First-principles data

In8BiAs7 [No. 216] by r2SCAN+rVV10 -> formation energy per atom -0.3 eV atom⁻¹
Ca3Mg9Al8Si12O48 [No. 5] by r²SCAN -> net spin moment 0.0 Bohr magnetons per atom
Mg4ZnSe5 [P3m1], (11-20) surface by the study of adsorption in HSE06 (starting from r2SCAN+rVV10's structures) -> ΔE_ads(CO) at the HSE06 level -0.40 eV
Ti4O5 [No. 87], (001) surface plane, sites: 1 by RPA, on RPBE's structures -> E_ads(H) from the RPA -0.08 eV
FePd5 [Cmmm] by r²SCAN -> volume per atom 15 Å³ per atom
Sc4SeS2 [No. 166], (0001) surface plane by r²SCAN -> non-dissociative NH3 adsorption energy with the r2SCAN functional -1.06 eV
CdAlSbTe [No. 160] by the study of doping limits (r2SCAN, against HSE06's band edges) -> n-type dopability limit below the conduction-band minimum (CBM) 0.27 eV, p-type doping limit above the VBM 0.26 eV, lesser of the p-type doping limit above E_V and the n-type doping limit below E_C 0.26 eV
ScZn8Si7Sb16 [No. 82], (100) surface plane by r²SCAN -> surface energy 0.6 J/m^2